Computed values

We ran the study of a defect (r2SCAN, against HSE06's band edges) on interstitial F in GeSi3O8 (P3221) and found that its defect's formation energy in mid-gap, under the growth that favours it is 1.58 eV.
When Hg on Al's site in ScAl3N4 (Cm) is calculated with the study of a defect (r2SCAN, against HSE06's band edges), the defect's formation energy in mid-gap, under the growth that favours it is 3.38 eV.
We ran the study of a defect (r2SCAN, against HSE06's band edges) on a Si dopant on a Cu site (Si_{Cu}) in monoclinic Cu2HgIn2S5 (Cm, #8) and found that its defect's formation energy in mid-gap, under the growth that favours it is 1.82 eV.
We ran the study of a defect (r2SCAN+rVV10, against HSE06's band edges) on a P dopant on a S site (P_{S}) in orthorhombic MgHg2S3 (Imm2, #44) and found that its defect's formation energy in mid-gap, under the growth that favours it is 1.57 eV and its defect's formation energy in mid-gap on its cheapest site, under the growth that favours it is 1.57 eV.
We ran the study of a defect (r2SCAN, against HSE06's band edges) on H in an interstitial position (H_{i}) in tetragonal MgBeSn2P4 (I-4, #82) and found that its defect's formation energy in mid-gap, under the growth that favours it is 1.50 eV.
When Mg in an interstitial position (Mg_{i}) in monoclinic AgZnInSe3 (Cm, #8) is calculated with the study of a defect (r2SCAN+rVV10, against HSE06's band edges), the defect's formation energy in mid-gap, under the growth that favours it is 1.89 eV and the interstitial's formation energy in mid-gap, from its element is -0.57 eV.
We ran the study of a defect (r2SCAN, against HSE06's band edges) on Cu in an interstitial position (Cu_{i}) in tetragonal Cd3ZnTe4 (I-42m, #121) and found that its defect's formation energy in mid-gap, under the growth that favours it is 1.01 eV and its interstitial's formation energy in mid-gap, from its element is 1.01 eV.
When an Al self-interstitial (Al_{i}) in Lu3Al5O12 garnet is calculated with the study of a defect (r2SCAN, against HSE06's band edges), the defect's formation energy in mid-gap, under the growth that favours it is 1.60 eV, the interstitial's formation energy in mid-gap, from its element is 1.57 eV and the defect's formation energy in mid-gap on its cheapest site, under the growth that favours it is 1.60 eV.
We ran the study of a defect (r2SCAN, against HSE06's band edges) on Pd in an interstitial position (Pd_{i}) in monoclinic Ir3Si5 (P21/c, #14) and found that its defect's formation energy in mid-gap, under the growth that favours it is 1.18 eV and its interstitial's formation energy in mid-gap, from its element is 0.34 eV.
We ran the study of a defect (r2SCAN, against HSE06's band edges) on a Sc dopant on a Si site (Sc_{Si}) in monoclinic Cu2ZnSiTe2Se2 (C2, #5) and found that its defect's formation energy in mid-gap, under the growth that favours it is 1.16 eV.
When Ni in an interstitial position (Ni_{i}) in tetragonal CuHg2AlS4 (I-4, #82) is calculated with the study of a defect (r2SCAN, against HSE06's band edges), the defect's formation energy in mid-gap, under the growth that favours it is 1.28 eV and the interstitial's formation energy in mid-gap, from its element is 0.79 eV.
When Co in an interstitial position (Co_{i}) in rhombohedral HgGaSbTe (R3m, #160) is calculated with the study of a defect (r2SCAN+rVV10, against HSE06's band edges), the defect's formation energy in mid-gap, under the growth that favours it is 1.99 eV and the interstitial's formation energy in mid-gap, from its element is 1.38 eV.
When H in an interstitial position (H_{i}) in orthorhombic BeGeN2 (Pna21, #33) is calculated with the study of a defect (r2SCAN, against HSE06's band edges), the defect's formation energy in mid-gap, under the growth that favours it is 2.23 eV.
We ran the study of a defect (r2SCAN, against HSE06's band edges, with one trapped carrier's self-interaction removed) on a Mo dopant on a Sn site (Mo_{Sn}) in orthorhombic Ca7SnN6 (Ibam, #72) and found that its defect's formation energy in mid-gap, under the growth that favours it is -0.96 eV.
When H in an interstitial position (H_{i}) in rhombohedral Sn(CO3)2 (R-3, #148) is calculated with the study of a defect (r2SCAN+rVV10, against HSE06's band edges), the defect's formation energy in mid-gap, under the growth that favours it is 0.34 eV.
When Sn on Sb's site in CaSb4Te7 (P-3m1) is calculated with the study of a defect (r2SCAN+rVV10, against HSE06's band edges), the defect's formation energy in mid-gap, under the growth that favours it is -0.10 eV.
We ran the study of a defect (r2SCAN, against HSE06's band edges) on a Sb dopant on a Ti site (Sb_{Ti}) in monoclinic Sc2Ti2O7 (C2/m, #12) and found that its defect's formation energy in mid-gap, under the growth that favours it is 0.27 eV and its defect's formation energy in mid-gap on its cheapest site, under the growth that favours it is 0.27 eV.
We ran the study of a defect (r2SCAN+rVV10, against HSE06's band edges) on Sn on As's site in ZnInAsSe (R3m) and found that its defect's formation energy in mid-gap, under the growth that favours it is 1.43 eV.
When Co in an interstitial position (Co_{i}) in alpha-GaTe is calculated with the study of a defect (r2SCAN+rVV10, against HSE06's band edges), the defect's formation energy in mid-gap, under the growth that favours it is 1.44 eV and the interstitial's formation energy in mid-gap, from its element is 1.44 eV.
We ran the study of a defect (r2SCAN, against HSE06's band edges) on Ni in an interstitial position (Ni_{i}) in cubic Mg3HgS4 (P-43m, #215) and found that its defect's formation energy in mid-gap, under the growth that favours it is 1.28 eV and its interstitial's formation energy in mid-gap, from its element is 0.78 eV.
We ran the study of a defect (r2SCAN, against HSE06's band edges) on P in an interstitial position (P_{i}) in orthorhombic Y2TiO5 and found that its defect's formation energy in mid-gap, under the growth that favours it is 1.60 eV and its interstitial's formation energy in mid-gap, from its element is 1.51 eV.
We ran the study of a defect (r2SCAN, against HSE06's band edges) on a Se dopant on an O site (Se_{O}) in antiperovskite Ca3SnO (Pm-3m, #221) and found that its defect's formation energy in mid-gap, under the growth that favours it is 2.12 eV.
When interstitial Zn in Ag2HgSiTe4 (I-42m) is calculated with the study of a defect (r2SCAN, against HSE06's band edges), the defect's formation energy in mid-gap, under the growth that favours it is 1.42 eV and the interstitial's formation energy in mid-gap, from its element is 0.29 eV.
We ran the study of a defect (r2SCAN, against HSE06's band edges) on an As dopant on a Se site (As_{Se}) in orthorhombic Cu3PSe2S2 (Pmn21, #31) and found that its defect's formation energy in mid-gap, under the growth that favours it is 0.67 eV.